First-principles data

Crystal; Symmetry; Theory; Result
ordered Hf0.5Zr0.5STe; #164; rVV10; min. optical phonon freq. at Γ (imag. as negative) 25.56 cm-1
ordered Mg0.5Cd0.5S0.25Te0.75; #8; DFT (r2SCAN); "distance from magnesium to the closest atom in its first coordination shell 2.541 Å; distance from Mg to its farthest first-shell neighbor 2.856 Å"